- orthorhombic Li$_4$OBr$_2$ (Fmmm): HSE volume 15 Å³ per atom
- Zr4NiGa (P4/mcc): r²SCAN volume 19 Å³ per atom
- Ru4IrRhCo8 (Pm): GGA-PBEsol volume 12 Å³ per atom
- rhombohedral Ag$_5$Al$_2$ (R$\bar{3}$m): MACE-MPA-0 (machine-learned potential) volume 17 Å³ per atom
- tetragonal IrAlO$_4$ (I4$_1$md): MACE-MPA-0 (machine-learned potential) volume 10 Å³ per atom
- Cu10Hg4AlGa (Cmmm): GGA-PBEsol volume 14 Å³ per atom
- Zr2IrPtCu2Al2 (P-4m2): GGA-PBEsol volume 15 Å³ per atom
- monoclinic Zn$_2$Ga$_2$N$_2$SO (Pm): HSEsol volume 13 Å³ per atom